Calculated properties

We ran r2SCAN+rVV10 on tricarbonyl(trimethylenemethane)ruthenium adsorbed on amorphous Al2O3 with 7.2 OH per nm² (1.11 nm² cell) (remark: one patch of a glass that a learned potential made; the slab has a lower form) and found that its closest O···Al contact, O of the molecule to Al of the surface is 2.36 Å and its net Bader charge on the adsorbed molecule is 0.01 e.